DFT results

Sr2MoO4 in Immm by r²SCAN+U → average Bader volume of Sr 16.8 Å^3, average Bader volume of Mo 10.0 Å^3, average Bader volume of O 14.1 Å^3
Ba3CeHf2O9 in P-3m1 by DFT-r2SCAN → average Bader volume of Ba 23.3 Å^3, average Bader volume of Ce 14.8 Å^3, average Bader volume of Hf 9.8 Å^3, average Bader volume of O 14.3 Å^3
Ta2PtS6 in C2/m by r²SCAN+rVV10 → average Bader volume of Pt 18.9 Å^3, average Bader volume of Ta 11.6 Å^3, average Bader volume of S 22.2 Å^3
Fe4Ni5Rh2 in P-1 by DFT-r2SCAN → average Bader volume of Fe 10.6 Å^3, average Bader volume of Ni 11.4 Å^3, average Bader volume of Rh 15.3 Å^3
HfZrGeC in P-6m2 by DFT-r2SCAN → average Bader volume of Hf 13.1 Å^3, average Bader volume of Zr 13.6 Å^3, average Bader volume of Ge 23.8 Å^3, average Bader volume of C 14.3 Å^3
La6Fe13Sn in I4/mcm by DFT-r2SCAN → average Bader volume of La 27.4 Å^3, average Bader volume of Fe 15.2 Å^3, average Bader volume of Sn 43.1 Å^3
TaPd4Au4 in I4/mmm by DFT-r2SCAN → average Bader volume of Ta 12.5 Å^3, average Bader volume of Pd 15.5 Å^3, average Bader volume of Au 17.9 Å^3
C13H16O3 in P2_1 by r²SCAN+rVV10 → average Bader volume of C 9.2 Å^3, average Bader volume of H 6.2 Å^3, average Bader volume of O 15.9 Å^3
HgBeSe2 in I-42d by DFT-r2SCAN → average Bader volume of Hg 25.3 Å^3, average Bader volume of Be 2.4 Å^3, average Bader volume of Se 30.9 Å^3
Ca2MgIrO6 in P21/c by DFT-r2SCAN → average Bader volume of Ca 11.4 Å^3, average Bader volume of Mg 4.5 Å^3, average Bader volume of Ir 10.3 Å^3, average Bader volume of O 12.9 Å^3
Sc4O4Se3 in Amm2 by DFT-r2SCAN → average Bader volume of Sc 9.4 Å^3, average Bader volume of O 12.8 Å^3, average Bader volume of Se 26.4 Å^3
C6H2Ag2N2O4 in P4_3 by r²SCAN+rVV10 → average Bader volume of Ag 18.7 Å^3, average Bader volume of C 6.7 Å^3, average Bader volume of O 14.0 Å^3, average Bader volume of N 11.9 Å^3, average Bader volume of H 4.7 Å^3
LaY3Pt8 in P3m1 by DFT-r2SCAN → average Bader volume of La 19.5 Å^3, average Bader volume of Y 14.8 Å^3, average Bader volume of Pt 20.7 Å^3
YRuZn in Imma by DFT-r2SCAN → average Bader volume of Y 15.4 Å^3, average Bader volume of Ru 22.1 Å^3, average Bader volume of Zn 16.1 Å^3
Ba3Zn5 in C2/m by DFT-r2SCAN → average Bader volume of Ba 31.5 Å^3, average Bader volume of Zn 26.7 Å^3
Ca5Zn2Ga in I4/mcm by DFT-r2SCAN → average Bader volume of Ca 18.0 Å^3, average Bader volume of Zn 39.8 Å^3, average Bader volume of Ga 63.3 Å^3
C8H24N7Ta in C2/m by r²SCAN+rVV10 → average Bader volume of Ta 10.3 Å^3, average Bader volume of C 8.8 Å^3, average Bader volume of N 12.6 Å^3, average Bader volume of H 6.7 Å^3
arsenic oxytrifluoride (AsOF3) in P1 by r²SCAN+rVV10 → average Bader volume of As 6.2 Å^3, average Bader volume of O 14.2 Å^3, average Bader volume of F 14.4 Å^3
LaFePdSi2 in I-4m2 by DFT-r2SCAN → average Bader volume of La 20.6 Å^3, average Bader volume of Fe 13.8 Å^3, average Bader volume of Pd 19.5 Å^3, average Bader volume of Si 17.6 Å^3
LaCr4C4 in I4/m by DFT-r2SCAN → average Bader volume of La 17.6 Å^3, average Bader volume of Cr 9.5 Å^3, average Bader volume of C 12.1 Å^3
Y2Ni2Pt5Zn in P4/mbm by DFT-r2SCAN → average Bader volume of Y 13.4 Å^3, average Bader volume of Ni 11.2 Å^3, average Bader volume of Pt 20.2 Å^3, average Bader volume of Zn 12.6 Å^3
ThPd6Pb in P4/mmm by DFT-r2SCAN → average Bader volume of Th 18.4 Å^3, average Bader volume of Pd 17.4 Å^3, average Bader volume of Pb 18.6 Å^3
Rb4Au2SbP in Amm2 by r²SCAN+rVV10 → average Bader volume of Rb 29.8 Å^3, average Bader volume of Au 34.1 Å^3, average Bader volume of Sb 45.8 Å^3, average Bader volume of P 35.9 Å^3
silver aluminate (AgAlO2) in R3m by DFT-r2SCAN → average Bader volume of Ag 15.8 Å^3, average Bader volume of Al 3.2 Å^3, average Bader volume of O 11.9 Å^3
Sc4CoPt in C2/c by DFT-r2SCAN → average Bader volume of Sc 13.7 Å^3, average Bader volume of Co 25.6 Å^3, average Bader volume of Pt 39.1 Å^3
La2In5Ge in Pbam by DFT-r2SCAN → average Bader volume of La 23.3 Å^3, average Bader volume of In 27.2 Å^3, average Bader volume of Ge 27.3 Å^3
PS2 in P2_1 by r²SCAN+rVV10 → average Bader volume of P 17.2 Å^3, average Bader volume of S 24.8 Å^3
titanium pyroarsenate (TiAs2O7) in C2/c by DFT-r2SCAN → average Bader volume of Ti 6.8 Å^3, average Bader volume of As 7.5 Å^3, average Bader volume of O 14.9 Å^3
MgHf3N4 in Pm-3m by DFT-r2SCAN → average Bader volume of Mg 4.6 Å^3, average Bader volume of Hf 10.8 Å^3, average Bader volume of N 13.3 Å^3
Nb12VSn3 in Pmmm by DFT-r2SCAN → average Bader volume of Nb 17.6 Å^3, average Bader volume of V 14.0 Å^3, average Bader volume of Sn 22.4 Å^3
Y2ScAg6 in C2/m by DFT-r2SCAN → average Bader volume of Y 15.6 Å^3, average Bader volume of Sc 12.3 Å^3, average Bader volume of Ag 23.7 Å^3
RbV3F9 in P6/mmm by r²SCAN+U → average Bader volume of Rb 28.9 Å^3, average Bader volume of V 8.5 Å^3, average Bader volume of F 15.1 Å^3